{"compound": "PdCoMgO4", "space_group": "Imma", "method": "hybrid DFT (HSE06)", "computed energy gap [eV]": 1.30}
{"compound": "ordered SnSe1.5S0.5", "space_group": "P-1", "method": "r²SCAN+rVV10", "effective electron mass at 4° to the [01−1] direction [m₀]": 0.30, "effective electron mass at 6° to the [011] direction [m₀]": 0.34, "conduction-band effective mass 6° off the bc-plane normal [m₀]": 0.50}
{"compound": "GaNi2Er6", "space_group": "Immm", "method": "DFT (r2SCAN)", "450 nm reflectance [%]": 50, "550 nm reflectance [%]": 56, "633 nm reflectance [%]": 57, "650 nm reflectance [%]": 57}
{"compound": "TlH3Cl6", "space_group": "R3m", "method": "r²SCAN+rVV10 shifted to the HSE06 gap", "ordinary refractive index at 589 nm": 1.71, "c-axis refractive index at 589 nm": 1.83}
{"compound": "PtRu2Y4", "space_group": "R-3m", "method": "DFT (r2SCAN)", "shear modulus [GPa]": 33.3, "tensile modulus [GPa]": 89.3, "Poisson coefficient": 0.34, "mass per unit volume [g/cc]": 7.95, "incompressibility K [GPa]": 94.6, "universal elastic anisotropy index": 1.5}
{"compound": "KBeGaCl4", "space_group": "P21/m", "method": "hybrid DFT (HSE06)", "computed minimum direct band gap [eV]": 5.48, "computed band gap with SOC [eV]": 5.15}
{"compound": "IrSiSe", "space_group": "P21/c", "method": "DFT (r2SCAN)", "density-of-states mass of conduction electrons [m₀]": 1.3, "Nc at room temperature [cm⁻³]": 3.8e+19, "energy separation to the next conduction band [eV]": 0.16, "mh* [m₀]": 0.41, "density of states effective mass of holes [m₀]": 1.2, "effective valence band density of states (300 K) [cm⁻³]": 3.4e+19}
{"compound": "SnAlAu6", "space_group": "C2/m", "method": "DFT (r2SCAN)", "number of electrons in occupied 5p states per Sn atom": 2.6, "EF-referenced center of mass of the occupied Sn 5p partial DOS [eV]": -4.15}
{"compound": "Y4Se7", "space_group": "P-42m", "method": "hybrid DFT (HSE06)", "computed energy gap [eV]": 0.00}
{"compound": "Rb2AsBr5", "space_group": "I4mm", "method": "r²SCAN+rVV10", "barycentre of the filled part of the Br 4p band referenced to the valence band edge Ev [eV]": -1.63}
{"compound": "Ga12RhSc4", "space_group": "Im-3m", "method": "DFT (r2SCAN)", "⟨V_Bader⟩(Sc) [Å^3]": 11.7, "⟨V_Bader⟩(Rh) [Å^3]": 20.0, "⟨V_Bader⟩(Ga) [Å^3]": 18.4}
{"compound": "InBa2TeS5", "space_group": "Cmc21", "method": "r²SCAN+rVV10", "electronic density of states at the Fermi level N(EF) [per eV per atom]": 0.068}
{"compound": "CdCu2Rb3Cl9", "space_group": "P-3m1", "method": "hybrid DFT (HSE06)", "computed minimum direct band gap [eV]": 0.76}
{"compound": "C10H11CrNO2", "space_group": "P21/m", "method": "r²SCAN+rVV10", "elastic constant C44 [GPa]": 5.0, "elastic constant C55 [GPa]": 6.4, "elastic constant C66 [GPa]": 3.5, "elastic constant C15 [GPa]": 0.4, "elastic constant C25 [GPa]": 0.5, "elastic constant C35 [GPa]": 0.5}
{"compound": "Ir6SrSiSb3", "space_group": "P-6m2", "method": "DFT (r2SCAN)", "⟨V_Bader⟩(Sr) [Å^3]": 16.5, "⟨V_Bader⟩(Ir) [Å^3]": 19.2, "⟨V_Bader⟩(Si) [Å^3]": 7.6, "⟨V_Bader⟩(Sb) [Å^3]": 18.2}
{"compound": "AuYSe2", "space_group": "Ima2", "method": "DFT (r2SCAN)", "B/G": 1.96, "longitudinal elastic wave velocity (vl) [km s⁻¹]": 3.36, "vt [km s⁻¹]": 1.85, "average sound velocity [km s⁻¹]": 2.06, "Debye temperature (ΘD) [K]": 213, "amorphous limit of the lattice thermal conductivity [W/(m K)]": 0.47}